{"compound": "α-cristobalite SiO2(101) with 4.9 single silanols per nm²", "system": "Hf atom (in C7H12HfNO2; bonded to 2 O, N and 5 C, and to O of the surface) of the adsorbed product of the step O-Hf(C5H5)(NMe2)2* + H2O2 → O-Hf(C5H5)(NMe2)(OOH)* + HNMe2 (earlier: HfCp(NMe2)3 binds at O-H and loses NMe2 as HNMe2), coverage 0.61 per nm²", "method": "r2SCAN ΔSCF on r2SCAN+rVV10 geometries", "remark": "its lab check passed, but had no case like this; its calibration, in a metal, may not carry over; the product may have lower forms; less sure for a transition metal in a compound", "core-level Hf 4f7/2 binding energy (from the vacuum level of the adsorbate-free surface, calibrated to one measured line) [eV]": 21.42}
{"compound": "alpha-Al2O3", "system": "defect pair of carbon replacing oxygen and carbon replacing oxygen (C_O–C_O), charge -2, C1 symmetry, atom: the defect's C with the longer distance to its nearest Al, with 4 Al and 1 C as neighbours", "method": "r²SCAN", "single-atom (Einstein) wavenumber (stiffest axis, with all other atoms held) [cm-1]": 918, "single-atom (Einstein) wavenumber (middle axis, with all other atoms held) [cm-1]": 756, "single-atom (Einstein) wavenumber (softest axis, with all other atoms held) [cm-1]": 496}
{"compound": "the gas-phase dissociative ionization e⁻ + Y(NH2) → Y⁺ + NH2 + 2 e⁻", "method": "ωB97M-V//ωB97X-D3(BJ)", "remark": "not checked against measurements; a ground state's spin is unsure; spin-contaminated", "thermochemical threshold energy at 0 K [eV]": 10.41}
{"compound": "an isolated pair of neutral Rb and Tc atoms", "system": "lowest electronic state found, classical scattering by the repulsive part of the potential, by centre-of-mass energy", "method": "scalar-relativistic PBE0", "remark": "not checked against measurements", "momentum-transfer cross section (at 100 eV) [Å²]": 4.76, "momentum-transfer cross section (at 300 eV) [Å²]": 3.04, "momentum-transfer cross section (at 1000 eV) [Å²]": 1.66, "momentum-transfer cross section (at 3000 eV) [Å²]": 0.862}
{"compound": "reactant-side complex (gas-phase ligand exchange, InCl3 + Al(C2H5)3 → In(C2H5)Cl2 + Al(C2H5)2Cl)", "system": "S = 0", "method": "ωB97M-V//ωB97X-D3(BJ)", "remark": "not checked against measurements", "enthalpy at 298 K relative to the separated reactants [kJ/mol]": -58.8}
{"compound": "reaction AlH2(iPr-amd)* → AlH2* + iPr-amd* on Cu(111)", "system": "iPr-amd: N,N'-diisopropylacetamidinate", "method": "RPBE//rev-vdW-DF2", "remark": "this method puts whole depositions too far uphill", "reaction energy (each species adsorbed separately) [eV]": 2.01}
{"compound": "β-phase Si3N4 (0001) surface functionalized with NH2 at 6.0 groups/nm² and NH at 6.0 groups/nm²", "system": "etch step (*N)2(*NH)Zr(NH2) + HF(g) → (*N)2(*NH)ZrF + NH3(g) (HF replacing NH2; Zr in place of the reacting Si atom; the site also has a dative bond to *NH), simulation box with 1.50 nm² in-plane area", "method": "HSE06-D3(BJ)//r2SCAN+rVV10", "remark": "r2SCAN+rVV10 missed its lab check on barriers; a barrierless path may exist; a higher saddle may lie on the way; the saddle covers only a later part of the step; the saddle covers only part of the step; the saddle may be that of another motion", "reverse barrier (from the adsorbed products) [eV]": 0.24}
{"compound": "gaseous CoCl(CO)3⁺", "system": "quartet, cation of: tricarbonylchlorocobalt", "method": "ωB97X-D3(BJ)", "remark": "a ground state's spin is unsure", "Hirshfeld charge on the Co atom [e]": 0.36, "Hirshfeld charge on the Cl atom [e]": -0.14, "Hirshfeld charge on each carbonyl ligand [e]": 0.26, "Hirshfeld spin population on the Co atom": 2.54, "Hirshfeld spin population on the Cl atom": 0.29, "Hirshfeld spin population on each carbonyl ligand": 0.05}
{"compound": "amorphous Ga2O3 (a-Ga2O3)", "system": "O atom (bonded to 3 Ga at 1.82 to 1.92 Å) (the lower in coupling of 2 such), quenched structure 2, no defects", "method": "LAK on r2SCAN geometries", "remark": "such values missed their lab check; a learned potential made the glass", "quadrupole coupling C_Q of ¹⁷O [MHz]": 4.66}
{"compound": "interstitial H in amorphous In-Ga-Zn-O with an In:Ga:Zn atomic ratio of 2:2:1", "method": "HISS", "remark": "a learned potential made the glass; not checked against measurements; only 11 of 32 sites gave a value; in r2SCAN it would probably ionise first at some sites; a larger cell would probably lower r2SCAN's barrier at most sites", "standard deviation over sites of the lowest single-hop barrier (charge -1, from H on metal to a hydroxyl) [eV]": 0.24}
{"compound": "the gas-phase reaction Ba(OtBu)2 → Ba(OtBu) + OtBu", "method": "ωB97M-V//PBE0-D3(BJ)", "remark": "not checked against measurements", "bond dissociation enthalpy at 298 K [kJ/mol]": 399.1, "Gibbs energy of reaction at 298 K and 1 bar [kJ/mol]": 355, "Gibbs energy of reaction at 500 K and 1 bar [kJ/mol]": 322, "Gibbs energy of reaction at 700 K and 1 bar [kJ/mol]": 288}
{"compound": "lone Cu ad-atom directly on MgO(100), with no layer in between", "method": "transition-state theory on rev-vdW-DF2 with r2SCAN+rVV10's prefactor", "remark": "the same calculation in r2SCAN+rVV10 missed its lab check on barriers", "rate per path of hopping in the easiest direction (25 °C) [s⁻¹]": 18000, "rate per path of hopping in the easiest direction (100 °C) [s⁻¹]": 730000, "rate per path of hopping in the easiest direction (250 °C) [s⁻¹]": 4.9e+07, "rate per path of hopping in the easiest direction (400 °C) [s⁻¹]": 5.1e+08}
{"compound": "fluorine-passivated Si(100)-2×1 surface with one fluorine atom on each dimer atom", "system": "etch step (*Si)2(*SiF)SiF + F2(g) → (*Si)(*SiF)SiF2 + *SiF (F2 breaking the Si-Si back bond; biaxially strained by +2%), simulation box with 1.23 nm² in-plane area", "method": "RPBE//r2SCAN+rVV10", "remark": "not checked against measurements", "reaction energy (from the separated reactants to the product) [eV]": -6.25}
{"compound": "Rh(PF3)2 on Al/Rh-terminated RhAl(110)", "method": "optB88-vdW//rev-vdW-DF2", "remark": "the same calculation in rev-vdW-DF2 missed its lab check", "formation energy (against Rh(s), HF(g), PH3(g) and H2(g)) [eV]": -5.71}
{"compound": "the gas-phase reaction PH2Br → PH2 + Br", "method": "PBE0-D3(BJ)", "P-Br distance to the leaving ligand in the reactant [Å]": 2.231, "total Wiberg-Mayer bond order to the leaving ligand": 0.97, "relaxed force constant of the bond that breaks [N/m]": 220, "Bader charge on the leaving ligand in the reactant [e]": -0.40, "electronic dissociation energy to unrelaxed fragments [kJ/mol]": 291}
{"compound": "LiNbO3", "space_group": "R3c, #161", "system": "LiNbO3 structure, under uniaxial tensile stress along [2-1-10]", "method": "r²SCAN", "strain energy (at 1% tensile strain) [meV/atom]": 0.5, "strain energy (at 2.5% tensile strain) [meV/atom]": 3.2, "strain energy (at 5% tensile strain) [meV/atom]": 12.8, "strain energy (at 6.2% tensile strain) [meV/atom]": 19.5, "strain energy (at 7.5% tensile strain) [meV/atom]": 27.4, "strain energy (at 8.1% tensile strain) [meV/atom]": 31.3}
{"compound": "AlN", "system": "defect pair of beryllium replacing aluminum and an aluminum-site vacancy (Be_Al–V_Al), spin magnetic moments of 0 and 1 μB in charge states 0 and -1, respectively", "method": "HSE06 + one-dimensional multiphonon theory", "remark": "the spin is unsure; may be a broken-symmetry spin state; other routes probably dominate; such values missed their lab check badly, and real capture can be far faster", "direct multiphonon capture cross-section at 300 K (hole capture at charge -1) [cm²]": 1e-15, "direct multiphonon capture cross-section at 150 K (hole capture at charge -1) [cm²]": 1.2e-15, "direct multiphonon capture cross-section at 450 K (hole capture at charge -1) [cm²]": 1.2e-15, "direct multiphonon capture coefficient at 300 K (hole capture at charge -1) [cm³/s]": 9.4e-09, "activation energy of the capture cross-section near 300 K (hole capture at charge -1) [eV]": 0.01}
{"compound": "amorphous In-Ga-Zn oxide (In:Ga:Zn = 10:1:1)", "system": "In atom (bonded to 6 O at 2.05 to 2.28 Å), defect-free, quenched sample 2", "method": "LAK on r2SCAN geometries", "remark": "such values missed their lab check, which had only other elements; a learned potential made the glass", "quadrupole coupling C_Q of ¹¹⁵In [MHz]": -321}
{"compound": "clean Mo(110) surface", "system": "reaction [C6H5N]H* + MoCp2H2 → [C6H5N]MoH(C5H5)2* + H2 (MoCp2H2 = bis(cyclopentadienyl)dihydridomolybdenum) at a full inhibitor layer of aniline (bound by aniline → C6H6N* + ½ H2; 2.6 per nm²), in-plane cell area 1.54 nm², pressure of the gas 10 Pa", "method": "transition-state theory on rev-vdW-DF2//r2SCAN+rVV10", "remark": "not checked against measurements; from a constrained structure, not a true saddle; the final products' energy is unknown; with estimated vibrations", "log10 of the net rate per site in s⁻¹, ignoring competing reactions (150 °C)": -31.5, "log10 of the net rate per site in s⁻¹, ignoring competing reactions (250 °C)": -25.7, "log10 of the net rate per site in s⁻¹, ignoring competing reactions (350 °C)": -21.8}
{"compound": "isolated system of one neutral iron atom and one neutral arsenic atom", "system": "lowest-energy state found, separate α and β spatial orbitals", "method": "scalar-relativistic r2SCAN", "expectation value of S² (2 Å apart)": 8.86}
{"compound": "gas-phase reaction BPhCl2 → BCl2 + Ph", "method": "a collision-limit estimate on ωB97M-V//PBE0-D3(BJ)", "remark": "not checked against measurements", "log10 of an upper bound on the high-pressure rate constant in s⁻¹ (200 °C)": -36.2, "log10 of an upper bound on the high-pressure rate constant in s⁻¹ (300 °C)": -26.4, "log10 of an upper bound on the high-pressure rate constant in s⁻¹ (400 °C)": -19.6}
{"compound": "SiO2 on Si(001)", "system": "Si atom (bonded to 1 O at 1.64 Å and 3 Si at 2.34 to 2.43 Å; bonded to the added O; 0.7 Å into the Si from the interface) at a Si dangling bond (backed by three Si, a model of the Pb1 centre) with added OH (charge 0; 0.5 Å into the amorphous SiO2 from the interface) in a stack", "method": "HSE06 ΔSCF", "remark": "atoms' shifts narrowly missed their lab check; one small model of the interface; the frozen core made Si's shifts 12% too large in test molecules", "core-level Si 2p binding-energy shift (relative to the same atom without the defect) [eV]": 0.63}
{"compound": "COOH* → CO2* + H* on Ru(0001)", "method": "r2SCAN+rVV10//rev-vdW-DF2", "remark": "the same calculation in rev-vdW-DF2 missed its lab check", "activation barrier from the adsorbed reactant [eV]": 0.98}
{"compound": "clean Ir(111) surface", "system": "C atom (bonded to H and 2 C, and to Ir of the surface; C-C 1.44 to 1.45 Å, C-surface Ir 2.34 Å) of intact adsorbed CoCp2, surface coverage 0.98 nm⁻²", "method": "r2SCAN ΔSCF on r2SCAN+rVV10 geometries", "remark": "its lab check passed, but had no case like this; partly dissociated, with a bond stretched by over 18%", "core-level C 1s binding energy (from the Fermi level, calibrated to one measured line) [eV]": 284.24}
{"compound": "non-crystalline HfO2", "system": "reaction Hf-O + HBr → Hf-Br + H-O of one molecule with one Hf-O bond, one typical site: 2.26 Å bond, attacked Hf with 7 O neighbors, leaving O with 4 Hf neighbors, angles to the bond 103°, 114° and 137°", "method": "r2SCAN+rVV10", "remark": "this method missed its lab check on reaction energies; a learned potential made the glass; other bonds change too; the search is unsure in glasses with a metal; the molecule falls apart with no barrier; includes a lasting rearrangement of the glass", "free energy of reaction (each gas at 1 bar, 25 °C) [eV]": 3.20, "free energy of reaction (each gas at 1 bar, 400 °C) [eV]": 3.85, "free energy of reaction (each gas at 1 bar, 900 °C) [eV]": 4.68}
{"compound": "gaseous C2H3Cl⁻", "system": "doublet, in loosely held pieces, anion of: chloroethylene", "method": "ωB97X-D3(BJ)", "remark": "the ion is at best metastable", "Hirshfeld charge on the Cl atom [e]": -0.83, "Hirshfeld spin population on the Cl atom": 0.01}
{"compound": "S substituting for Mo at the coincidence interface of tetragonal MoSi2(110) with Si-terminated 3C-SiC(111)", "system": "areal solute density 1/0.71 nm⁻², commensurate 4:9 surface cells, θ = 0.1°, ε(SiC) = -2%, -2.3%", "method": "r²SCAN", "remark": "this method missed its lab check; an idealized interface, with no sites tried inside the SiC; includes a transfer of charge that parted faces wouldn't have", "Rice-Wang change in the work of separation per solute atom (negative if embrittling) (solute on the SiC fracture surface) [eV]": -2.70, "change in the work of separation per area (solute on the SiC fracture surface) [J/m²]": -0.61}
{"compound": "LaIr4B4", "space_group": "P42/n", "system": "r2SCAN structure", "method": "r2SCAN+SOC + Boltzmann transport with a constant relaxation time", "remark": "the same calculation in r2SCAN missed its lab check on Hall coefficients for a constant mean free path; so anisotropic that a polycrystal's value can lie far from the mean", "ordinary weak-field Hall coefficient at 295 K (negative if electron-like) (field along a) [×10⁻¹⁰ m³/C]": 5.38, "ordinary weak-field Hall coefficient at 295 K (negative if electron-like) (field along c) [×10⁻¹⁰ m³/C]": -16.5, "ordinary weak-field Hall coefficient at 295 K (negative if electron-like) (averaged over directions) [×10⁻¹⁰ m³/C]": -1.93}
{"compound": "P at the Cu/TiN coincidence phase boundary with (111) planes facing each other and N-terminated TiN", "system": "areal solute density 1/0.66 nm⁻², commensurate 4:3 surface cells, θ = 30°, ε(TiN) = -2.4%, -2.4%", "method": "r²SCAN", "remark": "not checked against measurements; an idealized interface, with no sites tried inside the TiN", "free-surface segregation energy from a substitutional site in bulk Cu (negative if bound) (solute on the Cu fracture surface) [eV]": -1.01}
{"compound": "zinc blende BP", "system": "antimony replacing boron (Sb_B), 1 × 10²⁰ neutral defects per cubic centimeter", "method": "r2SCAN + T-matrix and Boltzmann transport", "remark": "this method missed its lab check; rough, as its electronic state depends on the k-points", "lattice thermal conductivity at 200 K [W/(m K)]": 165, "lattice thermal conductivity at 400 K [W/(m K)]": 105, "lattice thermal conductivity at 600 K [W/(m K)]": 82.0}
{"compound": "amorphous InGaO_x (In/Ga = 3/1)", "system": "O atom (bonded to 3 In and 1 Ga; 3.50 Å from the defect) at an O vacancy holding one H (charge +1; as H on metal; the missing O was bonded to 1 In and 2 Ga; nearest metals Ga at 2.1 Å, In at 2.3 Å, Ga at 2.7 Å, Ga at 3.3 Å and In at 3.5 Å)", "method": "LAK on r2SCAN geometries", "remark": "such values missed their lab check; a learned potential made the glass", "quadrupole coupling C_Q of ¹⁷O [MHz]": -2.40}
{"compound": "monoclinic ZrO2", "space_group": "P21/c, #14", "system": "defect pair of carbon replacing oxygen and the hydrogen interstitial (C_O–H_i), charge 0, spin 1/2, on the O site with 3 Zr at a mean 2.09 Å, about C1 symmetry, nucleus: O with 4 Zr at 2.14 to 2.27 Å, 2.63 Å from the atom with the most spin", "method": "PBEsol on HSE06 geometries", "remark": "this charge is never the stable one", "isotropic ¹⁷O hyperfine coupling a [MHz]": -6.64, "axial ¹⁷O hyperfine coupling b (A∥ = a + 2b) [MHz]": -4.78, "quadrupole coupling eQVzz/h of ¹⁷O [MHz]": -0.73, "net spin on the atom (in its Voronoi cell) [electrons]": 0.030}